Simulation summary

Within PW6B95-D3(BJ)//ωB97X-D3(BJ), the gas-phase protolysis Rh(CH3O)2F4 + CH3OH → Rh(CH3O)3F3 + HF (remark: the same calculation in ωB97M-V missed its lab check on activation energies) is found to have a ΔH‡(298 K) from separated reactants on the quartet surface of 31.9 kJ/mol. Within r²SCAN-D4//ωB97X-D3(BJ), the gas-phase oxidative addition WCp2 + Cl2 → WCp2Cl2 (remark: the same calculation in ωB97M-V missed its lab check on activation energies; strong spin-orbit coupling is left out) is found to have an activation enthalpy ΔH‡ at 298 K for the triplet pathway from isolated reactants of -14.6 kJ/mol. Within PW6B95-D3(BJ)//ωB97X-D3(BJ), the gas-phase silylation Ti(CH3)Cl3 + SiH2Cl2 → Ti(SiHCl2)Cl3 + CH4 (remark: not checked against measurements) is found to have an enthalpy barrier at 298 K with respect to the free reactants on the singlet potential energy surface of 102.8 kJ/mol. Within r²SCAN-D4//ωB97X-D3(BJ), the gas-phase oxidative addition Ir(acac)(cod) + CH4 → IrH(acac)(CH3)(cod) (acac: acetylacetonate, cod: 1,5-cyclooctadiene) (remark: the same calculation in ωB97M-V missed its lab check on activation energies) is found to have an enthalpy barrier at 298 K with respect to the free reactants on the singlet potential energy surface of 117.3 kJ/mol. Within PBE0-D3(BJ)//ωB97X-D3(BJ), the gas-phase ligand exchange Sn(CH3)4 + Si(CH3)3(N(CH3)2) → Sn(N(CH3)2)(CH3)3 + Si(CH3)4 (remark: not checked against measurements) is found to have an enthalpy barrier at 298 K with respect to the free reactants on the singlet potential energy surface of 204.4 kJ/mol. Within r²SCAN-D4//ωB97X-D3(BJ), the gas-phase reaction CoCp2 + Si(NH2)4 → Co(NH2)Cp + Si(NH2)3(cyclo[CHCHCHCHCH]) (second reactant: a molecular model of an amino group; surface modeled: silicon nitride) (remark: not checked against measurements; the saddle lies below the separated products; another of the model's groups binds in the highest saddle, which may lie too low) is found to have a ΔH‡(298 K) from separated reactants on the quartet surface of 158.8 kJ/mol. the gas-phase protolysis VOCl3 + N2H4 → VO(NH2NH)Cl2 + HCl was studied in PBE0-D3(BJ)//ωB97X-D3(BJ) (remark: the same calculation in ωB97M-V missed its lab check on activation energies; the saddle lies below the separated products), where its enthalpy barrier at 298 K with respect to the free reactants on the singlet potential energy surface equals -26.4 kJ/mol. Within r²SCAN-D4//ωB97X-D3(BJ), the gas-phase protolysis MoO2(acac)2 + HN(CH3)2 → MoO2(N(CH3)2)(acac) + Hacac (Hacac: acetylacetone (enol), acac: acetylacetonate) (remark: the same calculation in ωB97M-V missed its lab check on activation energies; the saddle lies below the separated products) is found to have an enthalpy barrier at 298 K with respect to the free reactants on the singlet potential energy surface of 8.6 kJ/mol.